At the DFT (r2SCAN) level, brittle cleavage along a (111) sheet of W solutes occupying Co lattice sites in cubic CoSi2 (cobalt disilicide) (Fm-3m) (fluorite-type structure, 2.05 W per nm² or 1 per 4 primitive cells of the plane, neutral cell, cut between atomic planes 1.53 Å apart, with Si outermost on both sides, with W in the crystal before cleaving) shows a Bader charge of W of -0.15 e, a shortest W-Si distance of 2.418 Å and an expansion normal to the sheet of 0.11 Å.
At the DFT (r2SCAN) level, W diffusing by the vacancy mechanism in tetragonal TiAl3 (titanium trialuminide) (I4/mmm) (starting from W on Al's site and a vacancy of Al, whose lowest pair has W moved to Ti's site) shows a Bader charge of W (in the lowest state) of -2.81 e, a magnetic moment of W (in the lowest state) of 0 μB, a relaxation volume (in the lowest state) of -4.1 Å³, a shortest W-Al distance (in the lowest state) of 2.63 Å and a shortest W-Ti distance (in the lowest state) of 2.73 Å.
At the r2SCAN on r2SCAN+rVV10 geometries level, a W atom (in F4W; bonded to 4 F, and to Rh of the surface) of the adsorbed product of the step WF5* → WF4* + F* (earlier: WF6 dissociates at its bond to F) on bare Rh(111) (coverage 1.01 per nm²) (remark: the product may have lower forms) shows a Bader charge of W (ground state) of 2.59 e, a Bader charge of W (with the core hole, counting its charge) of 2.21 e and an adsorbate's gain of Bader electrons with the core hole (which overstates the charge transfer) of 1.21.
At the r2SCAN on r2SCAN+rVV10 geometries level, a surface W atom (bonded to H, O and 10 W; 1.1 Å below the adsorbate-free surface's top heavy atom) beside the adsorbed product of the step NH3 → NH2* + H* (NH3 dissociates at a bond to H) on W(110)-(2×1) with 0.5 ML of O in threefold hollow sites (coverage 0.88 per nm²) (remark: the product may have lower forms) shows a Bader charge of W (ground state) of 0.57 e and a Bader charge of W (with the core hole, counting its charge) of 0.01 e.